Simulation summary

amorphous InGaZnO4 (cooled at 270 K/ps), Ga atom (bonded to 4 O; 3.71 Å from the defect) at interstitial H (charge -1; as a hydroxyl; nearest metals Zn at 2.4 Å, Ga at 2.4 Å, Ga at 2.5 Å, In at 2.7 Å and Zn at 2.7 Å)
functional: LAK on r2SCAN geometries
remark: such values missed their lab check; a learned potential made the glass; the structure isn't a minimum in HSE06; it may ionize in a larger cell; metals trap two of the electrons, and in HSE06 such forms are almost never as stable as charge +1
C_Q (e²qQ/h) of ⁷¹Ga: -13.9 MHz